According to r2SCAN, stillwellite-type BaBAsO5 has a per-atom electron population of the occupied As(4p) states of 1.2, a centre of gravity of the occupied As 4p states with respect to the top of the valence band of -4.90 eV, a per-atom electron population of the occupied O(2p) states of 5.0 and a centre of gravity of the occupied O 2p states with respect to the top of the valence band of -2.77 eV.

At the r2SCAN level, Sc2PtAuGa4 (Amm2) shows a per-atom electron population of the occupied Sc(3d) states of 1.8, a normalized first moment of the occupied Sc 3d projected density of states about EF of -2.22 eV, a per-atom electron population of the occupied Pt(5d) states of 8.9, a normalized first moment of the occupied Pt 5d projected density of states about EF of -4.06 eV, a per-atom electron population of the occupied Au(5d) states of 9.4 and a normalized first moment of the occupied Au 5d projected density of states about EF of -5.90 eV.

According to r2SCAN, Sr2AmOsO6 (P2_1/c) has a per-atom electron population of the occupied Am(6d) states of 1.4, a normalized first moment of the occupied Am 6d projected density of states about EF of -4.75 eV, a per-atom electron population of the occupied Am(5f) states of 6.2, a normalized first moment of the occupied Am 5f projected density of states about EF of -1.10 eV, a per-atom electron population of the occupied Os(5d) states of 5.3 and a normalized first moment of the occupied Os 5d projected density of states about EF of -4.73 eV.

At the r2SCAN+rVV10 level, C2H4N8O6 (P-1) shows a per-atom electron population of the occupied N(2p) states of 2.9 and a centre of gravity of the occupied N 2p states with respect to the top of the valence band of -4.67 eV.

At the r2SCAN level, LaMg6Cu2 (P4/mmm) shows a per-atom electron population of the occupied La(5d) states of 2.5, a normalized first moment of the occupied La 5d projected density of states about EF of -1.74 eV, a per-atom electron population of the occupied La(4f) states of 0.1, a normalized first moment of the occupied La 4f projected density of states about EF of -1.39 eV, a per-atom electron population of the occupied Cu(3d) states of 9.8 and a normalized first moment of the occupied Cu 3d projected density of states about EF of -3.02 eV.

At the r2SCAN+rVV10 level, Rb3SnSb3 (Cm) shows a per-atom electron population of the occupied Sb(5s) states of 1.7, a normalized first moment of the occupied Sb 5s projected density of states about EF of -9.32 eV, a per-atom electron population of the occupied Sb(5p) states of 3.8 and a normalized first moment of the occupied Sb 5p projected density of states about EF of -2.48 eV.

According to r2SCAN+rVV10, CuInAt4 (I-4) has a per-atom electron population of the occupied At(6p) states of 5.2 and a centre of gravity of the occupied At 6p states with respect to the top of the valence band of -2.37 eV.

According to r2SCAN, Lu2NiSn6 (Cmmm) has a per-atom electron population of the occupied Sn(5s) states of 1.4, a normalized first moment of the occupied Sn 5s projected density of states about EF of -7.48 eV, a per-atom electron population of the occupied Sn(5p) states of 2.7 and a normalized first moment of the occupied Sn 5p projected density of states about EF of -3.24 eV.

According to r2SCAN, Y5O4(SeO3)2Cl3 (C2/m) has a per-atom electron population of the occupied Y(4d) states of 1.2, a centre of gravity of the occupied Y 4d states with respect to the top of the valence band of -2.39 eV, a per-atom electron population of the occupied Se(4p) states of 2.1, a centre of gravity of the occupied Se 4p states with respect to the top of the valence band of -5.22 eV, a per-atom electron population of the occupied Cl(3p) states of 5.5 and a centre of gravity of the occupied Cl 3p states with respect to the top of the valence band of -1.28 eV.

At the r2SCAN level, La3Zn3Al (C2/m) shows a per-atom electron population of the occupied La(5d) states of 2.5, a normalized first moment of the occupied La 5d projected density of states about EF of -1.49 eV, a per-atom electron population of the occupied La(4f) states of 0.1, a normalized first moment of the occupied La 4f projected density of states about EF of -1.03 eV, a per-atom electron population of the occupied Zn(3d) states of 9.9 and a normalized first moment of the occupied Zn 3d projected density of states about EF of -7.23 eV.

According to r2SCAN+rVV10, C10H4F2I2N2 (C2/c) has a per-atom electron population of the occupied C(2p) states of 2.6, a centre of gravity of the occupied C 2p states with respect to the top of the valence band of -5.04 eV, a per-atom electron population of the occupied H(1s) states of 0.7, a centre of gravity of the occupied H 1s states with respect to the top of the valence band of -5.86 eV, a per-atom electron population of the occupied N(2p) states of 3.6 and a centre of gravity of the occupied N 2p states with respect to the top of the valence band of -3.80 eV.

At the r2SCAN+rVV10 level, CrTeS (P3m1) shows a per-atom electron population of the occupied Cr(3d) states of 4.9, a normalized first moment of the occupied Cr 3d projected density of states about EF of -2.32 eV, a per-atom electron population of the occupied Te(5s) states of 1.9, a normalized first moment of the occupied Te 5s projected density of states about EF of -11.09 eV, a per-atom electron population of the occupied Te(5p) states of 4.2 and a normalized first moment of the occupied Te 5p projected density of states about EF of -2.69 eV.